When FrCuVF6 (space group Imma) is calculated with DFT-HSE06, the max abs(m) in V atomic spheres is 1.53 μ_B and the max abs(m) in Cu atomic spheres is 0.83 μ_B.